Calculated properties

According to r2SCAN+rVV10 on rev-vdW-DF2 geometries, an ordered monolayer of the carboxylic acid C11H5F17O2 (R-COOH → RCOO* + ½ H2, R = 1H,1H,2H,2H-perfluorodecyl) on unmodified copper (100) (packing density 2.63 molecules/nm², 1 per supercell) (remark: this kind of calculation missed its lab check; such changes were mostly too negative) has a work function shift relative to the uncoated surface of 0.46 eV. According to optB88-vdW on rev-vdW-DF2 geometries, an ordered monolayer of the alcohol C12H26O (R-OH → RO* + ½ H2, R = dodecyl) on unmodified tungsten (110) (packing density 4.04 molecules/nm², 2 per supercell) (remark: this kind of calculation missed its lab check; such changes were mostly too negative; noisy by about 0.05 eV) has a work function shift relative to the uncoated surface of -2.28 eV. According to r2SCAN+rVV10 on rev-vdW-DF2 geometries, an ordered monolayer of the carboxylic acid C12H24O2 (R-COOH → RCOO* + H*, R = undecyl, H* on a surface anion) on bare α-Al2O3(0001) (3.41 molecules per nm², 2 per cell) (remark: this kind of calculation missed its lab check; such changes were mostly too negative) has a coating-induced work function change Δφ from the vacuum level shift under flat-band conditions of -0.89 eV. According to r2SCAN+rVV10 on rev-vdW-DF2 geometries, an ordered monolayer of the amine C4H11N (R-NH2 → RNH2*, R = butyl) on clean monoclinic HfO2(001) (packing density 3.79 molecules/nm², 1 per supercell) (remark: this kind of calculation missed its lab check; such changes were mostly too negative) has a coating-induced work function change Δφ from the vacuum level shift under flat-band conditions of -2.54 eV.